Simulation summary

SrV10O15 (Cmce) was studied in hybrid DFT (HSE06) (remark: doubtful), where its calculated E$_{gap}$ equals 0.56 eV.